DFT results

r²SCAN predicts that CsCd4Bi3 (space group P4/mmm) has a volume of 34.3 Å³/atom. r2SCAN+U predicts that RbCuFeF6 (space group P1) has a volume of 15.4 Å³/atom. r²SCAN gives orthorhombic VRhGe (space group Pnma) (nonmagnetic calculation) a volume of 14.2 Å³/atom. r²SCAN predicts that Pd2TiIn (space group Fm-3m) has a volume of 16.4 Å³/atom. r²SCAN gives monoclinic Ca₂Zr₃O₈ (space group Pm) (nonmagnetic calculation) a volume of 13.0 Å³/atom. r²SCAN predicts that triclinic Gd₂OsO₇ (space group P1̄) has a volume of 15.0 Å³/atom. GGA-PBEsol gives orthorhombic K₂CoH₇ (space group Imm2) a volume of 12.9 Å³/atom. r2SCAN+D4 predicts that 2H-MoSe₂ has a volume of 21.1 Å³/atom. GGA-PBE gives orthorhombic ScPtAs (space group Pnma) a volume of 17.4 Å³/atom. r²SCAN gives orthorhombic TaNCl (space group Pmmn) a volume of 18.4 Å³/atom. r²SCAN gives hexagonal Fe₂ReN₃ (space group P6̄m2) a volume of 9.5 Å³/atom. r²SCAN predicts that Li2SiF6 (space group P-31m) has a volume of 9.0 Å³/atom.